Calculated properties

reaction of MoOCl4(g) with 2 HCOOH(g) to give Mo(s), 2 CO2(g), 1/2 O2(g) and 4 HCl(g) by optB88-vdW//rev-vdW-DF2 (remark: this method missed its lab check, putting depositions too far uphill) => ZPE-uncorrected reaction energy (electronic energies only) 3.47 eV, ΔrG at 200 °C, pi = 1 bar for every gas 0.96 eV, ΔrG at 300 °C, pi = 1 bar for every gas 0.52 eV, ΔrG at 400 °C, pi = 1 bar for every gas 0.08 eV